Crystal, Space group, Method, Mean density of states in a window of roughly ±0.4 eV centred on EF [states/eV per atom]
Mo1 Rh2 Ta1, P4/mmm, r2SCAN, 0.680